non-crystalline In–Ga–Zn oxide with [In]:[Ga]:[Zn] = 1:3:6, O atom (bonded to 1 In, 1 Ga and 2 Zn; 3.15 Å from the defect) at an O vacancy holding two H (charge +2; as one H on metal and a hydroxyl; the missing O was bonded to 3 In and 1 Zn; nearest metals In at 2.2 Å, In at 2.4 Å, Zn at 2.5 Å, In at 3.1 Å and In at 3.2 Å) / r2SCAN (remark: not checked against measurements; a learned potential made the glass; without the cell's charged background, about 0.2 eV higher per unit of positive charge; with the core hole its sign may differ) / ΔE$_{B}$(O 1s, initial state) with respect to the pristine-film O average 0.74 eV / O 1s binding energy shift in the initial-state approximation, relative to the same atom without the defect 0.59 eV
amorphous GaZnO_x (Ga/Zn = 1/2), O atom (bonded to 4 Zn; 2.97 Å from the defect) at an O vacancy with one H 2.8 Å away (charge -1; as H on metal; the missing O was bonded to 3 Ga; the metals nearest to the vacant site are Ga at 1.5 Å, Ga at 1.6 Å, Ga at 2.5 Å, Zn at 3.3 Å and Zn at 3.7 Å) / r2SCAN (remark: not checked against measurements; a learned potential made the glass; metals trap two of the electrons, and in HSE06 such forms are almost never as stable as charge +1; without the cell's charged background, about 0.2 eV higher per unit of positive charge; with the core hole its sign may differ) / ΔE$_{B}$(O 1s, initial state) with respect to the pristine-film O average -0.36 eV / O 1s binding energy shift in the initial-state approximation, relative to the same atom without the defect -0.61 eV
amorphous GaZnO_x (Ga/Zn = 5/1), O atom (bonded to 2 Ga and 1 Zn; 3.14 Å from the defect) at interstitial H (charge -1; as H on metal; nearest metals Ga at 1.6 Å, Ga at 1.7 Å, Ga at 2.8 Å, Ga at 3.0 Å and Ga at 3.1 Å) / r2SCAN (remark: not checked against measurements; a learned potential made the glass; usually not the lowest form at this charge; without the cell's charged background, about 0.2 eV higher per unit of positive charge; with the core hole its sign may differ) / ΔE$_{B}$(O 1s, initial state) with respect to the pristine-film O average 0.55 eV / O 1s binding energy shift in the initial-state approximation, relative to the same atom without the defect 0.10 eV
non-crystalline In–Ga–Zn oxide with [In]:[Ga]:[Zn] = 4:1:1, O atom (of a hydroxyl; neighbours Ga at 1.92 Å (which has 5 O), In at 2.08 Å (5 O); H at 0.980 Å; 0.98 Å from the defect) at interstitial H (charge +1; as a hydroxyl; nearest metals Zn at 2.3 Å, Ga at 2.5 Å, In at 2.6 Å, In at 3.4 Å and In at 3.4 Å) / r2SCAN (remark: not checked against measurements; a learned potential made the glass; includes a lasting rearrangement of the glass; without the cell's charged background, about 0.2 eV higher per unit of positive charge; with the core hole its sign may differ) / ΔE$_{B}$(O 1s, initial state) with respect to the pristine-film O average 0.79 eV / O 1s binding energy shift in the initial-state approximation, relative to the same atom without the defect 0.96 eV
amorphous InGaO_x (In/Ga = 2/1), O atom (bonded to 2 In and 1 Ga; 3.28 Å from the defect) at an O vacancy (charge 0; the missing O was bonded to 4 In; nearest metals In at 1.6 Å, In at 2.2 Å, In at 2.2 Å, In at 2.6 Å and In at 3.6 Å) / r2SCAN (remark: not checked against measurements; a learned potential made the glass; with the core hole its sign may differ) / ΔE$_{B}$(O 1s, initial state) with respect to the pristine-film O average -0.43 eV / O 1s binding energy shift in the initial-state approximation, relative to the same atom without the defect 0.12 eV
amorphous Ga-Zn oxide (Ga:Zn = 1:1), O atom (bonded to 4 Zn; 2.67 Å from the defect) at interstitial H (charge -1; as H on metal; nearest metals Ga at 1.5 Å, Zn at 2.1 Å, Ga at 2.7 Å, Zn at 2.9 Å and Ga at 3.1 Å) / r2SCAN (remark: not checked against measurements; a learned potential made the glass; usually not the lowest form at this charge; includes a lasting rearrangement of the glass; without the cell's charged background, about 0.2 eV higher per unit of positive charge; with the core hole its sign may differ) / ΔE$_{B}$(O 1s, initial state) with respect to the pristine-film O average -0.12 eV / O 1s binding energy shift in the initial-state approximation, relative to the same atom without the defect 0.16 eV
amorphous InGaO_x (In/Ga = 1/1), O atom (bonded to 2 In and 1 Ga; 3.13 Å from the defect) at an O vacancy holding one H (charge -1; as H on metal; the missing O was bonded to 2 In and 2 Ga; nearest metals Ga at 2.3 Å, In at 2.3 Å, Ga at 2.5 Å, In at 2.7 Å and Ga at 2.8 Å) / r2SCAN (remark: not checked against measurements; a learned potential made the glass; it may ionize in a larger cell; metals trap two of the electrons, and in HSE06 such forms are almost never as stable as charge +1; without the cell's charged background, about 0.2 eV higher per unit of positive charge; with the core hole its sign may differ) / ΔE$_{B}$(O 1s, initial state) with respect to the pristine-film O average -0.14 eV / O 1s binding energy shift in the initial-state approximation, relative to the same atom without the defect -0.07 eV
amorphous InGaO_x (In/Ga = 1/5), O atom (bonded to 3 Ga; 3.63 Å from the defect) at an O vacancy holding one H (charge -1; as H on metal; the missing O was bonded to 1 In and 2 Ga; nearest metals Ga at 1.8 Å, In at 2.1 Å, Ga at 2.1 Å, Ga at 3.4 Å and Ga at 3.6 Å) / r2SCAN (remark: not checked against measurements; a learned potential made the glass; metals trap two of the electrons, and in HSE06 such forms are almost never as stable as charge +1; without the cell's charged background, about 0.2 eV higher per unit of positive charge; with the core hole its sign may differ) / ΔE$_{B}$(O 1s, initial state) with respect to the pristine-film O average 0.34 eV / O 1s binding energy shift in the initial-state approximation, relative to the same atom without the defect 0.07 eV